Simulation summary

DFT (r2SCAN) run on CrCuSe₃Sr (Cmcm, orthorhombic) finished: mean atoms-in-molecules (AIM) charge on Sr = 1.51 e, mean atoms-in-molecules (AIM) charge on Cu = 0.35 e, mean atoms-in-molecules (AIM) charge on Cr = 1.27 e, mean atoms-in-molecules (AIM) charge on Se = -1.04 e
DFT (r2SCAN) run on Ag₃Au₉Sr (C2/m, monoclinic) finished: mean atoms-in-molecules (AIM) charge on Sr = 1.51 e, mean atoms-in-molecules (AIM) charge on Ag = 0.18 e, mean atoms-in-molecules (AIM) charge on Au = -0.23 e
DFT (r2SCAN) run on Zr3NiPt2Ga2Al (Amm2) finished: mean atoms-in-molecules (AIM) charge on Zr = 1.72 e, mean atoms-in-molecules (AIM) charge on Ni = -1.65 e, mean atoms-in-molecules (AIM) charge on Pt = -2.31 e, mean atoms-in-molecules (AIM) charge on Ga = -0.16 e, mean atoms-in-molecules (AIM) charge on Al = 1.43 e
r2SCAN+rVV10 run on C₂H₁₂BI₃N₂ (P2₁/m, monoclinic) finished: mean atoms-in-molecules (AIM) charge on C = 0.27 e, mean atoms-in-molecules (AIM) charge on H = 0.06 e, mean atoms-in-molecules (AIM) charge on B = 2.04 e, mean atoms-in-molecules (AIM) charge on N = -1.30 e, mean atoms-in-molecules (AIM) charge on I = -0.24 e
DFT (r2SCAN) run on Ag₂O₈Rh₃ (C2/m, monoclinic) finished: mean atoms-in-molecules (AIM) charge on Ag = 0.94 e, mean atoms-in-molecules (AIM) charge on Rh = 1.67 e, mean atoms-in-molecules (AIM) charge on O = -0.86 e
DFT (r2SCAN) run on GaHf (Cmcm, orthorhombic) finished: mean atoms-in-molecules (AIM) charge on Hf = 1.37 e, mean atoms-in-molecules (AIM) charge on Ga = -1.37 e
DFT (r2SCAN) run on CaIrNiP₂ (I4̄m2, tetragonal) finished: mean atoms-in-molecules (AIM) charge on Ca = 1.38 e, mean atoms-in-molecules (AIM) charge on Ni = 0.14 e, mean atoms-in-molecules (AIM) charge on Ir = -0.63 e, mean atoms-in-molecules (AIM) charge on P = -0.45 e
r2SCAN+U run on LaO₄SrV (Cc, monoclinic) finished: mean atoms-in-molecules (AIM) charge on Sr = 1.58 e, mean atoms-in-molecules (AIM) charge on La = 2.09 e, mean atoms-in-molecules (AIM) charge on V = 1.91 e, mean atoms-in-molecules (AIM) charge on O = -1.39 e
r2SCAN+rVV10 run on Br₇Cs₂KMg₂ (I4/mmm, tetragonal) finished: mean atoms-in-molecules (AIM) charge on Cs = 0.85 e, mean atoms-in-molecules (AIM) charge on K = 0.89 e, mean atoms-in-molecules (AIM) charge on Mg = 1.72 e, mean atoms-in-molecules (AIM) charge on Br = -0.86 e
r2SCAN+rVV10 run on C₁₂H₂₄CdN₁₀O₁₀ (P1̄, triclinic) finished: mean atoms-in-molecules (AIM) charge on Cd = 1.44 e, mean atoms-in-molecules (AIM) charge on C = 0.91 e, mean atoms-in-molecules (AIM) charge on O = -1.25 e, mean atoms-in-molecules (AIM) charge on N = -0.84 e, mean atoms-in-molecules (AIM) charge on H = 0.36 e
DFT (r2SCAN) run on CaMnN₃ (Cmcm, orthorhombic) finished: mean atoms-in-molecules (AIM) charge on Ca = 1.56 e, mean atoms-in-molecules (AIM) charge on Mn = 1.34 e, mean atoms-in-molecules (AIM) charge on N = -0.97 e
DFT (r2SCAN) run on Hf₆NbZr (Amm2, orthorhombic) finished: mean atoms-in-molecules (AIM) charge on Hf = 0.12 e, mean atoms-in-molecules (AIM) charge on Zr = 0.61 e, mean atoms-in-molecules (AIM) charge on Nb = -1.34 e
r2SCAN+rVV10 run on Br₆CdCs₂H₂ (C2/m, monoclinic) finished: mean atoms-in-molecules (AIM) charge on Cs = 0.86 e, mean atoms-in-molecules (AIM) charge on Cd = 1.06 e, mean atoms-in-molecules (AIM) charge on H = 0.22 e, mean atoms-in-molecules (AIM) charge on Br = -0.54 e
r2SCAN+rVV10 run on S₅Tl₅U (C2/m, monoclinic) finished: mean atoms-in-molecules (AIM) charge on Tl = 0.56 e, mean atoms-in-molecules (AIM) charge on U = 2.14 e, mean atoms-in-molecules (AIM) charge on S = -0.99 e
r2SCAN+rVV10 run on Pa₃Rb₄Se₈U (R3̄m, rhombohedral) finished: mean atoms-in-molecules (AIM) charge on Rb = 0.77 e, mean atoms-in-molecules (AIM) charge on Pa = 1.88 e, mean atoms-in-molecules (AIM) charge on U = 1.77 e, mean atoms-in-molecules (AIM) charge on Se = -1.31 e
DFT (r2SCAN) run on AuSi (C2/m, monoclinic) finished: mean atoms-in-molecules (AIM) charge on Au = -0.71 e, mean atoms-in-molecules (AIM) charge on Si = 0.71 e